Ag1 As1 Au1 K4 Sb1 in Cm, no. 8, -0.75% equibiaxial strain in (001) | PBEsol | orientationally averaged effective hole mass (harmonic average) 1.361 m_e | strain energy 0.467 meV atom⁻¹ | ⟨σ_∥⟩ (tension positive) -0.312 GPa